Simulation summary

When a 2D form of BiSb3S2Te4 is calculated with HSE06@PBE, the EA is 4.0 eV.
We ran HSE03 on Zn5S2Se2Te(100) surface (Imm2, orthorhombic) (d_slab = 8.0 Å) and found that its EA is 3.3 eV.
When Tl3Cl2I(11-20) surface (P-6m2, hexagonal) (d_slab = 6.9 Å) is calculated with PBE0@PBE, the EA is 2.4 eV.
When a 2D form of AgI-IV (2-layer-thick film) is calculated with DFT-HSE06, the EA is 3.5 eV.
When hexagonal CsMgCl3(11-20) surface (d_slab = 14.9 Å) is calculated with DFT-PBE, the EA is 2.1 eV.
When wurtzite InAs(10-10) surface (P63mc, hexagonal) (d_slab = 11.3 Å) is calculated with DFT-PBE, the EA is 4.3 eV. Measurements on InAs (F-43m) find an electron affinity of 4.9 eV (300 K).
We ran optB88-vdW on a 2D form of SnPtS2Se2 (Pm, monoclinic) (1-layer) (remark: doubtful) and found that its EA is 4.8 eV.
When AlB2N3(100) surface (Imm2, orthorhombic) (d_slab = 8.2 Å) is calculated with DFT (LDA), the EA is 3.6 eV.
We ran DFT-PBE on M'-YTaO4(010) surface (P2/c, monoclinic) (d_slab = 10.8 Å) and found that its EA is 3.3 eV.
When a sheet of HfZrS4 (C2/m) (1 layer) is calculated with optB86b-vdW, the EA is 5.4 eV.
We ran HSE06@PBE on a 2D form of WMoS4 (Cm, monoclinic) (1-layer) and found that its EA is 3.6 eV.
We ran DFT-PBE on the (010) face of sinoite (Si2N2O) (d_slab = 8.3 Å) and found that its EA is 3.6 eV.
We ran LAK on a sheet of HfSSe and found that its EA is 4.9 eV.
When beta-Ge3N4(0001) surface (d_slab = 7.8 Å) is calculated with PBE+D3, the EA is 5.1 eV.
We ran DFT-PBEsol on the (0001) surface of hexagonal Na3Bi (P63/mmc) (4.8 Å film) and found that its EA is 2.6 eV.
When a 2D form of TlGaGe2Te2 (R3m, rhombohedral) (1-layer) is calculated with HSE03 (remark: doubtful), the EA is 5.0 eV.
We ran PBE+D3(BJ) on CuPt-ordered GaAlAs2(11-20) surface (R3m, rhombohedral) (d_slab = 6.1 Å) and found that its EA is 4.8 eV.
When a 2D form of Sb2Te3 (Pnma, orthorhombic) (1-layer) is calculated with DFT (LDA), the EA is 4.3 eV.
We ran DFT-r2SCAN on MgZn2Te3(11-20) surface (P3m1, trigonal) (d_slab = 6.5 Å) and found that its EA is 3.4 eV.
We ran PBE+D3(BJ) on a sheet of Hf2TiS6 (C2/m) (1 layer) and found that its EA is 5.6 eV.
We ran DFT-PBE on SnGe(110) surface (F-43m, cubic) (8.8 Å thick hydrogen-passivated film) and found that its EA is 4.0 eV.
We ran HSE06@PBE on alpha-cristobalite GeO2(001) surface (P41212, tetragonal) (d_slab = 10.8 Å) and found that its EA is 5.3 eV.
When a 2D form of ScSbTe3 is calculated with DFT-HSE06 (remark: doubtful), the EA is 3.3 eV.
We ran DFT-r2SCAN on a 2D form of Janus SnSSe (P3m1, trigonal) (2-layer-thick film) (remark: doubtful) and found that its EA is 5.1 eV.